DFT results

1. Co₂VSe₃ (P6₃/mmc, #194): DFT-r2SCAN density 6.60 g/cm³, energy above competing phases 77 meV/atom, cohesive energy 4.12 eV/atom, states at Fermi level 0.39 per eV per atom
2. YNi₅Ga₇ (Imm2, #44): DFT-r2SCAN density 8.05 g/cm³, energy above competing phases 42 meV/atom, cohesive energy 4.10 eV/atom, states at Fermi level 0.35 per eV per atom
3. MgSc₆Si₂S₁₄ (P3, #143): DFT-r2SCAN density 3.06 g/cm³, energy above competing phases 109 meV/atom, cohesive energy 5.00 eV/atom
4. lithium sulfide (P6₃/mmc, #194): DFT-r2SCAN density 1.80 g/cm³, energy above competing phases 139 meV/atom, cohesive energy 3.41 eV/atom [lab value: Li2S (Fm-3m): cohesive energy 3.59 eV per atom (heats of formation); Li2S (fluorite, Fm-3m): density 1.63 g/cm³ (X-ray)]
5. ordered PbTe₀.₅Se₀.₅ (R3̄m, #166): r2SCAN+rVV10 density 8.20 g/cm³, energy above competing phases 8 meV/atom, cohesive energy 3.42 eV/atom
6. ThRu2Si2 (I4/mmm): DFT-r2SCAN density 9.44 g/cm³, cohesive energy 6.57 eV/atom, states at Fermi level 0.45 per eV per atom
7. Ti₃Co₄Cu (R3̄m, #166): DFT-PBEsol density 7.68 g/cm³, energy above competing phases -10 meV/atom, states at Fermi level 0.77 per eV per atom
8. delafossite AgScO₂: DFT-r2SCAN density 5.57 g/cm³, energy above competing phases -32 meV/atom, cohesive energy 5.64 eV/atom
9. Ba2MnTeO6 (Fm-3m): r2SCAN+U density 6.59 g/cm³, energy above competing phases -52 meV/atom
10. MnZnGe (Cmcm, #63): DFT-r2SCAN density 6.91 g/cm³, energy above competing phases 146 meV/atom, cohesive energy 2.83 eV/atom, states at Fermi level 0.32 per eV per atom
11. Li2AgF6 (P42/mnm): DFT-r2SCAN density 3.88 g/cm³, energy above competing phases -3 meV/atom, cohesive energy 3.22 eV/atom
12. Sb₂TeSe₂ (C2/m, #12): DFT-r2SCAN density 5.61 g/cm³, energy above competing phases 12 meV/atom, cohesive energy 2.71 eV/atom